Crystal	Symmetry	Method	Largest atom-resolved magnetic moment [μB]	Magnetisation μ0M [T]	Energy of the lowest non-ferromagnetic order relative to the ferromagnetic state [meV per magnetic atom]
KFeCl4	I41/a	r2SCAN+rVV10	3.80	0.00	-3